compound, symmetry, system, method, remark, result
the reaction TiCpCl3* → TiCpCl2* + Cl* on Al-terminated Al3Ti(110) precovered with 7.1 CH3 per nm², -, 1.4 nm² cell, harmonic transition-state theory on rev-vdW-DF2, "this method missed its lab check on clean surfaces' barriers; the layer has a lower arrangement that the search missed; the saddle has no imaginary mode on a rigid slab; the program warned about an electronic state; the search may have missed a lower arrangement of the layer; the layer is metastable; may be too fast, as any rise to the separated fragments isn't counted", "log10 of the reactive uptake coefficient at 300 °C, excluding site blocking by the layer -9.2"
hexagonal GeO₂, -, "Hf_Ge–N_O, charge +1, spin 1, about C1 symmetry, nucleus: O with 2 Ge at 1.73 to 1.74 Å, 2.7 Å from the atom with the most spin", DD-PBE0 on HSE06 geometries, -, isotropic ¹⁷O hyperfine constant A_iso -8.87 MHz; anisotropic part b of the ¹⁷O hyperfine interaction (A∥ = a_iso + 2b) -1.85 MHz; ¹⁷O quadrupole coupling constant -7.63 MHz; net spin within the atom's Voronoi cell 0.022 electrons
"anion-site As-doped (4.17%) layered hexagonal Al₀.₆₇Sc₀.₃₃N, constrained flat", -, "unstressed, disorder represented by a single Al₃₂Sc₁₆N₄₆As₂ quasirandom cell", r²SCAN+rVV10, not checked against measurements, lattice parameter a 3.483 Å; c-axis lattice constant 4.286 Å
InP, "F4̄3m, no. 216", "ordered Si-for-In substitution (1 per 8 In sites), charge-neutral In₇SiP₈ cell with F4̄3m symmetry, sheared on the (111) plane in the [112̄] direction, remaining stresses relaxed to zero", r²SCAN, -, interatomic distance of the most elongated In-P neighbor pair at 17.5% applied shear strain 2.618 Å; interatomic distance of the most elongated In-P neighbor pair at 21% applied shear strain 2.633 Å; interatomic distance of the most elongated In-P neighbor pair at 24.5% applied shear strain 2.653 Å; interatomic distance of the most elongated In-P neighbor pair at 28% applied shear strain 2.676 Å; interatomic distance of the most elongated In-P neighbor pair at 31.5% applied shear strain 2.705 Å; interatomic distance of the most elongated In-P neighbor pair at 35% applied shear strain 2.741 Å